Within r²SCAN, Y3Co2Zn (P4/mmm) is found to have a magnetization M of 0.18 μ_B/atom.
Within PBEsol, a bismuth substitutional on germanium (site 4 of 5) in tin germanide (SnGe₅) (P6₃mc) (1 out of 40) (remark: doubtful) is found to have a net spin magnetic moment per cell of 0.370 Bohr magnetons and a largest on-site spin moment of 0.010 Bohr magnetons.
A lead substitutional on germanium (site 1 of 3) in lanthanum copper gallium germanide (La₂Cu₃GaGe₄) (P-4m2) (1 out of 16) was studied in HSE12, where its density of electronic states g(E) within roughly 0.4 eV on either side of the Fermi level equals 0.163 states/eV per atom.
Within SevenNet-0 (machine-learned potential), a cadmium substitutional on gallium (site 2 of 3) in indium gallium nitride (InGaN₂) (Pm) (1 out of 6) is found to have a substitution energy E_sub of 2.86 eV.
hafnium tungsten carbide (HfW₃C₄) (C2/m) was studied in PBEsol, where its formation energy from the elements equals -0.17 eV per atom.
Within PET-OMat-S (machine-learned potential), the Ta-V-Ni compound TaV₄Ni (Cmmm) is found to have a Hill shear modulus of 46.13 GPa, a Young's modulus (Voigt–Reuss–Hill average) of 127.6 GPa, a maximum zone-centre vibrational frequency of the computational cell of 285.5 cm⁻¹, a ν (Hill average) of 0.383, a longitudinal wave speed c_L in a polycrystal of 5.230 km/s and a polycrystalline transverse sound velocity of 2.280 km/s.
Within HSE06, MnFe4 (R-3m) is found to have a magnetization M of 2.87 μ_B/atom.
Within r2SCAN+D3(BJ), zirconium tin sulfide (Zr₃SnS₈) (Cm) is found to have an average nearest-neighbor distance around Sn (CN = 6) of 2.571 angstrom and an average nearest-neighbor distance around Zr (CN = 6) of 2.567 angstrom.
Within r2SCAN+rVV10, a bismuth substitutional on tin (site 2 of 4) in Sn₂S₃Te (Pm) (1 out of 8) is found to have a substitution energy E_sub of 0.92 eV.
Sn substituting for Sc (15-fold site) in Sc5Si3 (P63/mcm) (1 in 20) was studied in r2SCAN+SOC (remark: doubtful: it includes the strain energy of another functional's geometry), where its substitution energy E_sub equals 1.55 eV.
Within PBEsol, the Ta-Co-Al compound Ta₂CoAl₃ (P6₃/mmc) is found to have a cell length a of 5.063 angstrom, a c of 7.769 angstrom, a crystallographic density D_x of 9.661 g/cm3, an average nearest-neighbour interatomic distance of 2.563 angstrom and a shortest interatomic distance of 2.432 angstrom.
the Mn-Ir-Al compound Mn₂IrAl (F-43m) was studied in HSE06, where its magnetization M equals 2.03 μ_B/atom.